* bare W(110), reaction HfCl4 → HfCl3* + Cl* at a full inhibitor layer of (dimethylamino)dimethyl(octyl)silane (bound by SiMe2(nOct)(NMe2) → SiC11H26N* + CH3*; 1.3 per nm²), less one molecule per cell,, 1.48 nm² cell: rev-vdW-DF2//r2SCAN+rVV10 (remark: not checked against measurements) transition-state energy (relative to the separated reactants) -2.26 eV, activation barrier (from the adsorbed state) -0.02 eV, shift of the transition-state energy by the inhibitor (inhibited less uninhibited surface, each at its best site) 0.36 eV, reaction energy (from the separated reactants to the adsorbed products) -2.52 eV
* amorphous Al2O3 with 7.2 OH per nm², reaction O-H* + CoCp(CO)2 → O-Co(CO)2* + CpH (CoCp(CO)2 = dicarbonyl(cyclopentadienyl)cobalt), 1.11 nm² cell: r2SCAN+rVV10 (remark: this method missed its lab check on barriers; one patch of a glass that a learned potential made; the slab has a lower form) transition-state energy (relative to the separated reactants) 0.62 eV
* NH2/NH-terminated amorphous Si3N4 (4.3 NH2/nm², 4.3 NH/nm²), reaction N-H* + Hf(NMe2)4 → N-Hf(NMe2)3* + HNMe2 (Hf(NMe2)4 = tetrakis(dimethylamido)hafnium) at a full inhibitor layer of acetic acid (bound by AcOH + NH2* → C2H3O2* + NH3; 4.3 per nm²), less one molecule per cell,, 1.16 nm² cell: ωB97M-V//r2SCAN+rVV10 (remark: not checked against measurements; its edge-sharing tetrahedra may be unusually reactive; one patch of a glass that a learned potential made; the slab has a lower form) transition-state energy (relative to the separated reactants) 0.02 eV, activation barrier (from the adsorbed state) 1.27 eV, shift of the transition-state energy by the inhibitor (inhibited less uninhibited surface, each at its best site) 1.01 eV, reaction energy (from the separated reactants to the adsorbed products) -1.36 eV, reaction energy (from the separated reactants to the separated products) -1.01 eV
* pristine Cu(111), reaction Ru(EtCp)2 → Ru(EtCp)* + EtCp* (Ru(EtCp)2 = bis(ethylcyclopentadienyl)ruthenium) at a full inhibitor layer of butanethiol (bound by BuSH → C4H9S* + ½ H2; 6.1 per nm²), 1.48 nm² cell: r2SCAN+rVV10 (remark: not checked against measurements; a surface atom is drawn up, over an unknown barrier; from a constrained structure, not a true saddle; its electronic state is in doubt) transition-state energy (relative to the separated reactants) 4.56 eV, activation barrier (from the adsorbed state) 5.01 eV, shift of the transition-state energy by the inhibitor (inhibited less uninhibited surface, each at its best site) 4.69 eV
* a-SiO2 (4.1 OH/nm²), reaction O-H* + Ru(chd)(CO)3 → O-Ru(CO)3(chd·H)* (Ru(chd)(CO)3 = tricarbonyl(1,3-cyclohexadiene)ruthenium) at a full inhibitor layer of trimethoxy(propyl)silane (bound by Si(nPr)(OMe)3 + H* → SiC5H13O2* + CH4O; 2.8 per nm²), less one molecule per cell,, 1.45 nm² cell: rev-vdW-DF2//r2SCAN+rVV10 (remark: not checked against measurements; one patch of a glass that a learned potential made; the slab has a lower form) transition-state energy (relative to the separated reactants) 1.16 eV, activation barrier (from the adsorbed state) 1.82 eV, shift of the transition-state energy by the inhibitor (inhibited less uninhibited surface, each at its best site) 1.20 eV, reaction energy (from the separated reactants to the adsorbed products) 0.89 eV
* a-HfO2 (6.7 OH/nm²), reaction O-[C3H9Si]* + HfCp2Me2 → O-Hf(C5H5)2Me* + [C3H9Si]Me (HfCp2Me2 = bis(cyclopentadienyl)dimethylhafnium) at a full inhibitor layer of (dimethylamino)trimethylsilane (bound by SiMe3(NMe2) + H* → SiC3H9* + C2H7N; 2.5 per nm²), less one molecule per cell,, 1.19 nm² cell: r2SCAN+rVV10 (remark: not checked against measurements; a higher saddle may lie on the way; an unconfirmed saddle; one patch of a glass that a learned potential made) transition-state energy (relative to the separated reactants) 2.24 eV, activation barrier (from the adsorbed state) 3.29 eV
* bare Ru(0001), reaction RuO4 → RuO3* + O* at a full inhibitor layer of N,N-dimethylaniline (bound by PhNMe2 → C8H10N* + ½ H2; 1.9 per nm²), less one molecule per cell,, 1.57 nm² cell: r2SCAN+rVV10 (remark: not checked against measurements; an unconfirmed saddle) transition-state energy (relative to the separated reactants) -5.65 eV, shift of the transition-state energy by the inhibitor (inhibited less uninhibited surface, each at its best site) -0.39 eV
* pristine Mo(110), reaction [C5H4N]* + HfCl4 → Cl* + [C5H4N]HfCl3* at a full inhibitor layer of pyridine (bound by pyridine → C5H4N* + ½ H2; 4.6 per nm²), 1.54 nm² cell: rev-vdW-DF2//r2SCAN+rVV10 (remark: not checked against measurements) transition-state energy (relative to the separated reactants) 0.49 eV, activation barrier (from the adsorbed state) 0.79 eV, reaction energy (from the separated reactants to the adsorbed products) -0.28 eV
* bare Co(0001), reaction CoCp2 → C10H9Co* + H* (by C-H scission; CoCp2 = bis(cyclopentadienyl)cobalt) at a full inhibitor layer of bis(dimethylamino)dimethylsilane (bound by SiMe2(NMe2)2 → SiC6H17N2* + ½ H2; 0.7 per nm²), 1.47 nm² cell: rev-vdW-DF2//r2SCAN+rVV10 (remark: not checked against measurements; its electronic state is in doubt) transition-state energy (relative to the separated reactants) -0.92 eV, activation barrier (from the adsorbed state) 0.12 eV, shift of the transition-state energy by the inhibitor (inhibited less uninhibited surface, each at its best site) 0.13 eV
* Si52N56H16 model of Si-rich a-SiN:H with 13% hydrogen content, reaction Si-N + NH3 → Si-NH2 + H-N of one molecule with one Si-N bond, at one 1.75 Å bond picked for a low transition state, with the attacked Si bonded to 3 N and 1 Si, and the leaving N to 1 H and 2 Si at angles of 109° and 123° to the bond: PBE0-D3(BJ) on r2SCAN+rVV10 geometries (remark: barely checked against measurements; the glass is a bond-switching model; probably about 0.2 eV too low, to judge by coupled cluster on molecules; the attacked bond doesn't fully break) transition-state energy (relative to the free gas and the empty glass) 0.24 eV, activation barrier (from the molecule's lowest state beside the bond) 1.23 eV
* porous organosilicate glass (SiCOH) with two methyl groups to three Si (modelled as Si27C18O45H54), reaction Si-O + HCl → Si-Cl + H-O of one molecule with one Si-O bond, at one 1.64 Å bond picked for a low transition state, with the attacked Si bonded to 3 O and 1 C, and the leaving O to 2 Si at an angle of 133° to the bond: PBE0-D3(BJ) on r2SCAN+rVV10 geometries (remark: barely checked against measurements; the glass is a bond-switching model; probably about 0.2 eV too low, to judge by coupled cluster on molecules; a higher saddle may lie on the way) transition-state energy (relative to the free gas and the empty glass) 0.85 eV, activation barrier (from the molecule's lowest state beside the bond) 1.27 eV
* AlN(0001), with NH2 on three in four of the top Al atoms and NH3 on the rest, carrying the product of N-H* + RuO4 → N-RuO3(OH)*, reaction RuO3(OH)* + H2 → (RuO3(OH)·H2)* (with its H-H bond parted), 1.00 nm² cell: HSE06-D3(BJ)//r2SCAN+rVV10 (remark: not checked against measurements; a higher saddle may lie on the way; the polar slab has an unscreened field; the reference surface relaxed to a lower form; the surface rearranged as it relaxed) transition-state energy (relative to the separated reactants) 0.33 eV, largest barrier from a minimum on the path itself 0.42 eV